formula  symmetry  method  zero-frequency electronic refractive index  high-frequency relative permittivity  index of refraction n for 589 nm light  long-wavelength birefringence  birefringence value (Δn) at λ = 589 nm  Abbe value
C2H8CoMoN2O4  P2_1/c, No. 14  r2SCAN+rVV10 shifted to the HSE06 gap  1.80  3.24  1.83  0.048  0.057  34
rubidium niobium vanadium oxide RbNbV2O8  Pnma, No. 62  r2SCAN shifted to the HSE06 gap  2.04  4.16  2.12  0.022  0.016  18